Simulation summary

Q: What does DFT (PBE) give for rhombohedral CdLi4Mg3 [R-3m]?
A: The density of states within about 0.4 eV of the Fermi level is 0.361 states/eV per atom.

Task: estimate the r2SCAN+D3(BJ)-ATM result for triclinic CN5Ti6 [P-1].
Answer: density of states within about 0.4 eV of the Fermi level 0.383 states/eV per atom

Task: estimate the DFT (r2SCAN) result for tetragonal stannous tungstate [I41md].
Answer: density of states within about 0.4 eV of the Fermi level 0.503 states/eV per atom and highest zone-centre vibration of the computed cell 697.1 cm⁻¹

Q: What does SCAN give for cubic BaNbO3 [Pm-3m]?
A: The density of states within about 0.4 eV of the Fermi level is 0.236 states/eV per atom.

Q: What does DFT (PBE) give for a neutral Al monovacancy (VAl) in rhombohedral AgAl [R-3m] (32 atoms/cell)?
A: The density of states within about 0.4 eV of the Fermi level is 0.354 states/eV per atom.

Task: estimate the optB86b-vdW result for rhombohedral CuGe4Pd [R-3m].
Answer: density of states within about 0.4 eV of the Fermi level 0.405 states/eV per atom

Task: estimate the r2SCAN+D3(BJ) result for rhombohedral HgIn [R-3m] ((0001) biaxial strain, ε_∥ = +2.4%).
Answer: density of states within about 0.4 eV of the Fermi level 0.410 states/eV per atom

Task: estimate the DFT (r2SCAN) result for tetragonal Al10RuTi5 [P4mm].
Answer: density of states within about 0.4 eV of the Fermi level 0.487 states/eV per atom

Task: estimate the DFT (PBEsol) result for hexagonal WC [P-6m2].
Answer: density of states within about 0.4 eV of the Fermi level 0.164 states/eV per atom

Q: What does DFT (r2SCAN) give for LiBi [P4/mmm]?
A: The density of states within about 0.4 eV of the Fermi level is 0.312 states/eV per atom.

Q: What does DFT (r2SCAN) give for TaMoIr2Si2 [Pmc21]?
A: The density of states within about 0.4 eV of the Fermi level is 0.358 states/eV per atom, the spin polarisation near the Fermi level is 0.08 % and the largest spin moment on one atom is 0.671 μB.

Q: What does DFT (LDA) give for a B substitutional on Si (BSi) in rhombohedral C2SiW [R3m] (site fraction 1/7)?
A: The density of states within about 0.4 eV of the Fermi level is 0.365 states/eV per atom.

Q: What does DFT (PBEsol) give for a P substitutional on C (PC) in rhombohedral CNTi2 [R-3m] (site fraction 1/7)?
A: The density of states within about 0.4 eV of the Fermi level is 0.330 states/eV per atom.

Task: estimate the DFT (r2SCAN) result for a neutral Si monovacancy (VSi) in FeB-type titanium monosilicide [Pnma] (32 atoms/cell).
Answer: density of states within about 0.4 eV of the Fermi level 0.522 states/eV per atom

Q: What does DFT (PBEsol) give for a neutral N monovacancy (VN) in trigonal Ga2NP [P3m1] (36 atoms/cell)?
A: The density of states within about 0.4 eV of the Fermi level is 0.154 states/eV per atom.

Q: What does DFT (PBEsol) give for Zr2CN [P4/mmm]?
A: The density of states within about 0.4 eV of the Fermi level is 0.240 states/eV per atom.